Simulation summary

As on Zr's site in monoclinic ZrO2 [P21/c] (charge -2, spin 1/2, about C1 symmetry, nucleus: Zr with 7 O at 2.06 to 2.28 Å, 3.16 Å from the atom with the most spin) was studied in DD-PBE0 on HSE06 geometries (remark: this charge is never the stable one; the isotropic part is numerically unsure by about 3 MHz; the isotropic part lacks core polarization), where its ⁹¹Zr isotropic hyperfine coupling constant equals 5.41 MHz.